Calculated properties

formula & space group & case & theory & remark & result \\
\hline
Mg$_{2}$Zn$_{4}$S$_{3}$Se$_{3}$ & No. 10 & - & EV93 & - & calculated energy band gap 0.20 eV \\
SrMg$_{3}$SnN$_{4}$ & No. 8 & - & DFT-PBEsol & - & electron effective mass 0.17 m₀ \\
NbAlCo$_{4}$ & No. 216 & - & DFT-r2SCAN & - & density 8.290 g/cm3; mean nearest-neighbour distance 2.445 Å; a-axis length 6.580 Å; ⟨d$_{NN}$⟩ (Al site, 16-fold coordination) 2.756 Å \\
SnGe2 & P-3m1 & +0.5% biaxial strain in the (0001) plane & DFT-r2SCAN & - & atomic volume 27.1 A^3/atom \\
BaLaIr$_{2}$Ge$_{2}$ & No. 99 & - & HSE12s & doubtful: it relaxed to a cell whose proportions differ from the given one's by over 8% & calculated energy band gap 0.00 eV \\
Zn$_{2}$PbO$_{4}$ & No. 227 & with the lattice vectors of Ni$_{2}$PbO$_{4}$ & DFT-r2SCAN & - & calculated energy band gap 0.00 eV \\
MnSeF & P3m1 & +0.75% shear strain between [11-20] and [1-100] & rVV10 & without LO-TO splitting & highest optical phonon frequency at Γ 294 cm⁻¹ \\
GaAl$_{5}$N$_{6}$ & No. 157 & - & DFT-PBEsol & - & lowest zone-centre optic mode frequency (negative when imaginary) 201.4 cm⁻¹; mean electronic dielectric constant ε$_{∞}$ 4.766; Tr(κ$_{L}$)/3 at 300 K 116.9 W/mK; phonon thermal conductivity perpendicular to the c-axis at 300 K 114.7 W/mK; phonon thermal conductivity along the c-axis at 300 K 121.2 W/mK; average lattice thermal conductivity of the isotopically pure crystal at 300 K 120.5 W/mK \\
MoAl & Cmmm & - & PET-OMAD-S (machine-learned potential) & - & atomic volume 14.9 A^3/atom \\
Li$_{2}$Cd$_{2}$PSb & No. 160 & - & DFT (LDA) & - & enthalpy of formation -0.37 eV atom⁻¹ \\
InAuSb$_{2}$ & No. 156 & - & PET-OMAD-S (machine-learned potential) & - & lowest zone-centre optic mode frequency (negative when imaginary) 29.28 cm⁻¹ \\
MgCd$_{3}$SeTe$_{3}$ & No. 156 & ε_[11$\bar{2}$0] = +1.5%, uniaxial & PET-MAD-S 1.6 (machine-learned potential) & without LO-TO splitting & highest optical phonon frequency at Γ 269 cm⁻¹ \\
Cu$_{4}$HfTe$_{4}$ & No. 121 & - & r2SCAN+SOC & - & electron effective mass 0.77 m₀ \\
InAuTi4N2 & No. 187 & - & r2SCAN+SOC & - & density of electronic states g(E) within roughly 0.2 eV on either side of the Fermi level 0.515 states/eV per atom \\
Nb$_{2}$GaC MAX phase & No. 194 & (0001) in-plane biaxial strain of -1.5% & DFT-PBEsol & - & density of electronic states g(E) within roughly 0.2 eV on either side of the Fermi level 0.414 states/eV per atom; strain energy 6.007 meV atom⁻¹; mean in-plane stress (negative in compression) -4.603 GPa \\
In$_{2}$HfO$_{5}$ & No. 63 & - & DFT-r2SCAN & - & enthalpy of formation -2.51 eV atom⁻¹ \\